DFT results

Calculations on Na4LiNi5O10 (space group C2/m, #12) with r2SCAN+U yield an electron effective mass m* of 3.00 m0.

With GW (G0W0@r2SCAN), we obtain for molybdenum trioxide (MoO3) (space group Cmcm, #63) a calculated E_gap of 1.03 eV. Experiment gives MoO3 (α) a band gap of 3.0 eV (approximate, reported values vary from 2.7 to 3.2 eV).

Calculations on LiAc2TcO6 (space group P21/c, #14) with r²SCAN yield a formation energy relative to the convex hull of 0.0 meV/atom, a cohesion energy of 6.04 eV per atom, a density ρ of 8.51 g/cm³ and a SOC-corrected formation energy of -2.842 eV per atom.

With r²SCAN, we obtain for TaMnCoIr (space group Pmmm, #47) a volume-specific absorption cross-section σ_abs/V of a small sphere in H₂O (400–700 nm) of 8.7 μm²/μm³ and a volume-specific absorption cross-section σ_abs/V of a small sphere in H₂O (700–1350 nm) of 4.8 μm²/μm³.

Calculations on Sr3W2O9 (space group C2/c, #15) with r²SCAN yield an average partial charge on strontium by Bader partitioning of 1.66 e, an average partial charge on tungsten by Bader partitioning of 3.08 e and an average partial charge on oxygen by Bader partitioning of -1.24 e.

With r2SCAN+rVV10, we obtain for CaNiBi2 (space group P4/nmm, #129) a ρλ product along the least favorable axis of 63.2 ×10⁻¹⁶ Ω m².

Calculations on LiCaGaP2 (space group C2/m, #12) with r²SCAN yield a Ca NQCC (absolute value) of 3.01 MHz, a max. NQR freq. (Ca) of 0.642 MHz, a gallium electric field gradient (Vzz) of 1.05 ×10²¹ V/m², an asymmetry parameter of the electric field gradient at Ga of 0.99, a Ga NQCC (absolute value) of 4.34 MHz and a max. NQR freq. (Ga) of 2.50 MHz.

With r²SCAN, we obtain for Ti2CuZn (space group P4/mmm, #123) an unscreened free-electron (Drude) plasma energy of 5.29 eV, a lowest of the three principal unscreened plasma energies of 5.00 eV, an energy of the lowest plasmon mode of 14.91 eV, an absorptance averaged over the solar spectrum in the opaque limit of 42 %, a VLT (10 nm film) of 28 % and a width of the energy range where the principal components of Re ε differ in sign of 0.00 eV.

Calculations on Sr4BiPt4O11 (space group P-1, #2) with r²SCAN yield a spacing between the uppermost valence band and the next one of like spin of 0.03 eV.

With r²SCAN, we obtain for SrBe2H6 (space group C2/m) a formation energy relative to the convex hull of 41 meV/atom, a cohesion energy of 2.93 eV per atom and a density ρ of 2.16 g/cm³.

With r²SCAN, we obtain for LaZn5 (space group P6/mmm, #191) a bulk modulus B0 of 81 GPa.

With r²SCAN, we obtain for Pd6AgZn (space group P4/mmm, #123) a bulk modulus B0 of 165 GPa.

With r²SCAN, we obtain for Pd8In2Se (space group Immm, #71) a real dielectric function ε1(633 nm) of -6.7 and an imaginary dielectric function ε2(633 nm) of 20.

With r²SCAN, we obtain for Al2TeO6 (space group Pnnm, #58) a formation energy relative to the convex hull of 88 meV/atom, a cohesion energy of 5.24 eV per atom, a density ρ of 5.05 g/cm³ and a SOC-corrected formation energy of -2.284 eV per atom.

Calculations on LaYSb (space group I4/mmm, #139) with r2SCAN+rVV10 yield an imaginary dielectric function ε2 (interband only) at 0.5 eV of 26, an imaginary dielectric function ε2 (interband only) at 0.75 eV of 24, an imaginary dielectric function ε2 (interband only) at 1 eV of 19, an imaginary dielectric function ε2 (interband only) at 1.25 eV of 16, an imaginary dielectric function ε2 (interband only) at 1.5 eV of 13 and an imaginary dielectric function ε2 (interband only) at 2 eV of 7.9.

With r2SCAN+rVV10 shifted to the HSE06 gap, we obtain for P2O3 (space group P21) a threshold energy for direct absorption of 1 per micrometer of 4.25 eV, a calculated offset of the absorption onset above the band gap of 0.09 eV, a threshold energy for direct absorption of 10 per micrometer of 4.57 eV, an α_dir(589 nm) of 0.00 per μm and a maximum theoretical PV efficiency for a 0.5-micrometer-thick absorber (direct absorption only) of 0.0 %.